{"compound": "4H-carborundum", "system": "complex of an oxygen atom occupying a carbon lattice site and silicon on the carbon site, 4H polytype, charge +1, spin 1/2, on the hexagonal site of C and the quasi-cubic site of C, about Cs symmetry, nucleus: Si with 4 C at 1.85 to 1.88 Å, 2.93 Å from the atom with the most spin, mean of 2 alike", "method": "PBEsol on HSE06 geometries", "remark": "this charge is never the stable one; the isotropic part lacks core polarization", "²⁹Si Fermi contact term [MHz]": -32.3, "axial spin-dipolar term b of the ²⁹Si A-tensor (A∥ = a_iso + 2b) [MHz]": -1.56}